Computed values

A carbon dopant on an oxygen site complexed with a carbon dopant on an oxygen site in sapphire (Al2O3) (charge -1, C1 symmetry, local vibrational mode: the highest of 2) was studied in r²SCAN (remark: its lab check passed, but had no case like this), where its change in harmonic wavenumber when both of the defect's carbon-12 atoms are replaced by carbon-13 equals -29.4 1/cm.
Within r²SCAN, Al on Ga's site next to interstitial N in wurtzite GaN in P63mc (charge -1, C1 symmetry, local vibrational mode: the 5th highest of 8, in a phonon gap) (remark: its lab check passed, but had no case like this) is found to have a harmonic wavenumber shift Δν for ¹⁵N-for-¹⁴N substitution at the defect's nitrogen atom of -2.0 1/cm and a Δω_harm (¹⁴N → ¹⁵N, one N at 1.49 Å from the defect N) of -3.6 1/cm.
Within r²SCAN, hydrogen at an interstitial site complexed with nitrogen at an interstitial site in 4H-SiC (4H polytype, charge 0, Cs symmetry, local vibrational mode: the 5th highest of 8) is found to have a deuterium isotopic shift Δν in the harmonic approximation (D substituted for the defect H) of -58.5 1/cm, a H/D wavenumber ratio in the harmonic approximation on deuteration of the defect of 1.059 and a harmonic wavenumber shift Δν for ¹⁵N-for-¹⁴N substitution at the defect's nitrogen atom of -24.0 1/cm.
A silicon dopant on a hafnium site complexed with nitrogen at an interstitial site in baddeleyite-type HfO2 (charge -1, at a 4-fold site of O, C1 symmetry, local vibrational mode: the 2nd highest of 4) was studied in r²SCAN (remark: its lab check passed, but had no case like this), where its change in harmonic wavenumber when the defect's silicon-28 atom is replaced by silicon-30 equals -7.9 1/cm and its Δω_harm (¹⁶O → ¹⁸O at an O site 1.65 Å from the defect Si) equals -7.6 1/cm.
Within r²SCAN, N on O's site next to N on O's site in Cu2O in Pn-3m (charge -1, D2d symmetry, local vibrational mode: the highest of 3, 2-fold degenerate) (remark: its lab check passed, but had no case like this; a nearby empty level may soften the modes too much) is found to have a ¹⁴N → ¹⁵N isotope shift of the harmonic frequency with both defect N atoms substituted of -18.4 1/cm.
A phosphorus-on-indium antisite complexed with a silicon dopant on an indium site in ZB InP (charge +1, Cs symmetry, local vibrational mode: the 2nd highest of 10 found about its light atoms) was studied in r²SCAN (remark: the defect has a further local mode, which wasn't calculated; further local modes may be missing), where its change in harmonic wavenumber when the defect's silicon-28 atom is replaced by silicon-30 equals -7.6 1/cm.
B on Si's site next to Pt on Si's site in diamond cubic Si in Fd-3m (charge -1, Cs symmetry, local vibrational mode: the highest of 3, mainly a stretch of Si-B) was studied in r²SCAN, where its harmonic vibrational frequency shift on substituting ¹⁰B for the defect's ¹¹B equals 27.8 1/cm and its isotopic shift Δν in the harmonic approximation (³⁰Si relative to ²⁸Si at a site 2.01 Å from the B of the defect) equals -3.4 1/cm.
Within r²SCAN, a germanium dopant on a silicon site complexed with a silicon-on-nitrogen antisite in beta-Si3N4 (charge +3, Cs symmetry, local vibrational mode: the highest of 4, mainly a stretch of N-Si) (remark: may lie within the host's longitudinal optical band) is found to have a change in harmonic wavenumber when the defect's silicon-28 atom is replaced by silicon-30 of -4.7 1/cm.
Within r²SCAN, nitrogen at an interstitial site in ordered Hf0.5Zr0.5O2 in Pc (polar orthorhombic phase, Hf and Zr in alternate (001) planes, charge +1, C1 symmetry, local vibrational mode: the only one) (remark: its lab check passed, but had no case like this) is found to have a harmonic wavenumber shift Δν for ¹⁵N-for-¹⁴N substitution at the defect's nitrogen atom of -22.5 1/cm and a Δω_harm (¹⁶O → ¹⁸O at an O site 1.40 Å from the defect N) of -13.9 1/cm.
A nitrogen substitutional complexed with hydrogen at an interstitial site in diamond (C) (charge 0, C3v symmetry, local vibrational mode: the highest of 2, mainly a stretch of C-H) was studied in r²SCAN, where its deuterium isotopic shift Δν in the harmonic approximation (D substituted for the defect H) equals -908.9 1/cm, its H/D wavenumber ratio in the harmonic approximation on deuteration of the defect equals 1.371 and its ¹²C→¹³C isotope shift of the harmonic frequency for one C atom 1.04 Å from the defect's H equals -7.1 1/cm.
Within r²SCAN, nitrogen at an interstitial site in InGaZnO4 in P2/m (Ga and Zn ordered in rows, charge +3, C1 symmetry, local vibrational mode: the 2nd highest of 3 found about its light atoms, mainly a stretch of O-N) (remark: its lab check passed, but had no case like this; further local modes may be missing) is found to have a harmonic wavenumber shift Δν for ¹⁵N-for-¹⁴N substitution at the defect's nitrogen atom of -26.1 1/cm and a Δω_harm (¹⁶O → ¹⁸O at an O site 1.28 Å from the defect N) of -21.9 1/cm.
A boron dopant on a silicon site complexed with a sulfur dopant on an oxygen site in α-quartz SiO2 (charge 0, C1 symmetry, local vibrational mode: the highest of 4, mainly a stretch of O-B) was studied in r²SCAN (remark: its lab check passed, but had no case like this), where its harmonic vibrational frequency shift on substituting ¹⁰B for the defect's ¹¹B equals 30.8 1/cm and its Δω_harm (¹⁶O → ¹⁸O at an O site 1.37 Å from the defect B) equals -22.4 1/cm.
An oxygen dopant on an arsenic site complexed with hydrogen at an interstitial site in zinc-blende AlAs (charge 0, Cs symmetry, local vibrational mode: the 10th highest of 10 found about its light atoms, in a phonon gap) was studied in r²SCAN (remark: its lab check passed, but had no case like this; further local modes may be missing), where its ν_harm(¹⁸O) − ν_harm(¹⁶O) for isotopic substitution of the defect O equals -1.9 1/cm.
Within r²SCAN, a sodium dopant on a zinc site complexed with hydrogen at an interstitial site in wurtzite ZnO in P6_3mc (charge 0, Cs symmetry, local vibrational mode: the highest of 4, mainly a stretch of O-H) is found to have a deuterium isotopic shift Δν in the harmonic approximation (D substituted for the defect H) of -973.4 1/cm, a H/D wavenumber ratio in the harmonic approximation on deuteration of the defect of 1.374 and a Δω_harm (¹⁶O → ¹⁸O at an O site 0.97 Å from the defect H) of -11.6 1/cm.
A silicon substitutional complexed with hydrogen at an interstitial site in diamond-cubic Ge in Fd-3m (at the measured lattice, charge +1, C3v symmetry, local vibrational mode: the highest of 4, an asymmetric Si-H-Ge stretch) was studied in r²SCAN (remark: rough, as the stretch pulls hard on its neighbours), where its deuterium isotopic shift Δν in the harmonic approximation (D substituted for the defect H) equals -566.9 1/cm and its H/D wavenumber ratio in the harmonic approximation on deuteration of the defect equals 1.406.
Hydrogen at an interstitial site complexed with hydrogen at an interstitial site in rutile TiO2 in P4_2/mnm (charge +2, C1 symmetry, local vibrational mode: the highest of 4, mainly a stretch of O-H) was studied in r²SCAN (remark: the perfect host has unstable modes in r2SCAN), where its Δω_harm (H → D at both defect H atoms) equals -957.0 1/cm, its H/D wavenumber ratio in the harmonic approximation on deuteration of both of the defect's hydrogen atoms equals 1.375 and its Δω_harm (¹⁶O → ¹⁸O at an O site 0.98 Å from the defect H) equals -11.2 1/cm.